First-principles data

At the PBEsol+DMFT at 600 K with a fixed double counting, paramagnetic level, Ti₄Mn₆GeSi in #164 (double counting: fixed, bands: pbesol, kelvin: 600) shows a DMFT bandgap E_g in the PM phase of 0.0 eV, a DMFT mass enhancement 1/Z of 2.00, a Sommerfeld coefficient γ per formula unit from DMFT of 63.4 mJ/(mol K²), a largest long-lived local moment along one axis in paramagnetic DMFT of 0.94 Bohr magnetons and a largest equal-time local moment ⟨m_z²⟩^(1/2) from dynamical mean-field theory (DMFT) of 2.24 Bohr magnetons.

At the PBEsol+DMFT at 600 K with a fixed double counting, paramagnetic level, TiMo6Mn in R-3m (double counting: fixed, kelvin: 600) shows a DMFT bandgap E_g in the PM phase of 0.0 eV, a DMFT mass enhancement 1/Z of 1.30, a Sommerfeld coefficient γ per formula unit from DMFT of 18.3 mJ/(mol K²), a largest long-lived local moment along one axis in paramagnetic DMFT of 0.80 Bohr magnetons and a largest equal-time local moment ⟨m_z²⟩^(1/2) from dynamical mean-field theory (DMFT) of 2.26 Bohr magnetons.

At the r2SCAN+DMFT at 600 K with a fixed double counting, paramagnetic level, Hf₂Ta₄Co₆Si in #166 (double counting: fixed, bands: r2scan, kelvin: 600) shows a DMFT bandgap E_g in the PM phase of 0.0 eV, a DMFT mass enhancement 1/Z of 1.20, a Sommerfeld coefficient γ per formula unit from DMFT of 18.4 mJ/(mol K²), a largest long-lived local moment along one axis in paramagnetic DMFT of 0.10 Bohr magnetons and a largest equal-time local moment ⟨m_z²⟩^(1/2) from dynamical mean-field theory (DMFT) of 1.41 Bohr magnetons.

At the r2SCAN+DMFT at 600 K with a fixed double counting, paramagnetic level, La₃Mn₂N₆ in #139 (double counting: fixed, bands: r2scan, kelvin: 600) shows a DMFT bandgap E_g in the PM phase of 0.0 eV, a largest long-lived local moment along one axis in paramagnetic DMFT of 2.11 Bohr magnetons and a largest equal-time local moment ⟨m_z²⟩^(1/2) from dynamical mean-field theory (DMFT) of 2.64 Bohr magnetons.